Simulation summary

| Compound | Space group | Case | Functional | Remark | Result |
|---|---|---|---|---|---|
| RuPt₂CuAl₂ | #115 | - | r2SCAN+SOC | - | density of states within about 0.4 eV of the Fermi level 0.658 states/eV per atom |
| TaRuCoAl | #216 | - | optB88-vdW | - | density of states within about 0.4 eV of the Fermi level 0.597 states/eV per atom; spin polarisation near the Fermi level 40.12 %; largest spin moment on one atom 0.808 μB |
| IrGe₂ | #225 | silicon dopant on a germanium site (Si_Ge), site fraction 1/16 | HSE06 | - | density of states within about 0.4 eV of the Fermi level 0.363 states/eV per atom |
| Zr₁₀IrSb₅ | #5 | tantalum dopant on a zirconium site (Ta_Zr) (site 4 of 6), site fraction 1/20 | r²SCAN | - | density of states within about 0.4 eV of the Fermi level 0.706 states/eV per atom |
| Ta3W3Mo2 | Amm2 | - | PBEsol | - | density of states within about 0.4 eV of the Fermi level 0.557 states/eV per atom |
| Sc₂AsTe | #194 | (112̄0) facet, film thickness 5.9 Å | r²SCAN | - | density of states within about 0.4 eV of the Fermi level 0.567 states/eV per atom |
| trichromium silicide | #223 | - | GAM | - | density of states within about 0.4 eV of the Fermi level 0.725 states/eV per atom |
| Y₂Sc₅N₇ | #71 | lead dopant on an yttrium site (Pb_Y), site fraction 1/4 | PBEsol | - | density of states within about 0.4 eV of the Fermi level 0.141 states/eV per atom |
| Ti₃CN₂ | #129 | neutral carbon vacancy defect (Vac_C), 48 atoms per supercell | HISS | - | density of states within about 0.4 eV of the Fermi level 0.269 states/eV per atom |
| Ca3PdGe3 | Cmcm | - | PBEsol | - | density of states within about 0.4 eV of the Fermi level 0.417 states/eV per atom |
| ZrVPt₆ | #123 | neutral zirconium vacancy defect (Va_Zr), 32 atoms per supercell | r²SCAN | - | density of states within about 0.4 eV of the Fermi level 0.712 states/eV per atom; spin polarisation near the Fermi level 32.49 %; largest spin moment on one atom 1.562 μB |
| Co₃Pd₂CuSe₈ | #160 | neutral copper-on-palladium antisite defect (Cu_Pd) (4-fold site), 28 atoms per supercell | PBEsol | - | density of states within about 0.4 eV of the Fermi level 0.457 states/eV per atom |
| CsYbS₂ | #194 | selenium dopant on a sulfur site (Se_S), site fraction 1/16 | r²SCAN | - | density of states within about 0.4 eV of the Fermi level 2.665 states/eV per atom |
| YIrSn | #62 | - | PBEsol | - | density of states within about 0.4 eV of the Fermi level 0.540 states/eV per atom |
| rock-salt manganese mononitride | #225 | bismuth dopant on a manganese site (Bi_Mn), site fraction 1/16 | SCAN+rVV10 | not the ground state | density of states within about 0.4 eV of the Fermi level 0.354 states/eV per atom; spin polarisation near the Fermi level 42.97 %; largest spin moment on one atom 3.760 μB |
| NbWMo₆ | #123 | neutral tungsten-on-molybdenum antisite defect (W_Mo) (site 1 of 3), 32 atoms per supercell | PBEsol | - | density of states within about 0.4 eV of the Fermi level 0.513 states/eV per atom |
| MgRh₂Pt | #123 | - | mBEEF | - | density of states within about 0.4 eV of the Fermi level 0.737 states/eV per atom |
| SnSi₇C₂Ge₆ | #44 | neutral tin-on-silicon antisite defect (Sn_Si) (next to 4 Ge), 32 atoms per supercell | BEEF-vdW | - | density of states within about 0.4 eV of the Fermi level 0.202 states/eV per atom |
| TiMo2Si2C5 | R3m | neutral Si vacancy (site 1 of 2), 40-atom cell | r²SCAN | - | density of states within about 0.4 eV of the Fermi level 0.376 states/eV per atom |
| La₂Ni₂Ga | #127 | cobalt dopant on a nickel site (Co_Ni), site fraction 1/12 | PBEsol | - | density of states within about 0.4 eV of the Fermi level 0.718 states/eV per atom |
| Ge2SiC | R3m | neutral Si-on-C antisite, 28-atom cell | PBEsol | - | density of states within about 0.4 eV of the Fermi level 0.159 states/eV per atom |
| Y₂Sc₂BBr₅ | #12 | neutral yttrium-on-scandium antisite defect (Y_Sc), 30 atoms per supercell | HSE06 | - | density of states within about 0.4 eV of the Fermi level 0.301 states/eV per atom |
| Ta₃Nb₂Au | #123 | neutral tantalum vacancy defect (Vac_Ta) (next to 4 Au, 4 Nb and 6 Ta), 24 atoms per supercell | r2SCAN+SOC | - | density of states within about 0.4 eV of the Fermi level 0.948 states/eV per atom |
| Ag₂SbTe₂Se | #36 | - | TM | - | density of states within about 0.4 eV of the Fermi level 0.661 states/eV per atom |